## tetragonal Hf2NbBi [P4/mmm]
HSE06 results
bulk modulus: 126 GPa

## Sn4Se3Te [R-3m]
GAM results
remark: doubtful: so small a gap may close between the k-points
calculated band gap: 0.1 eV

## tetragonal Ga5P3Sb2 [I-4m2]
r2SCAN results
lowest optical phonon at the zone centre (negative if imaginary): 49.60 cm⁻¹
mean lattice thermal conductivity at 300 K: 17.68 W/(m K)
lattice thermal conductivity across the c axis at 300 K: 20.99 W/(m K)
mean lattice thermal conductivity at 300 K with a single isotope of each element: 18.09 W/(m K)

## monoclinic Fr2Ga2As2O [C2/m]
r2SCANh results
calculated smallest direct gap: 1.750 eV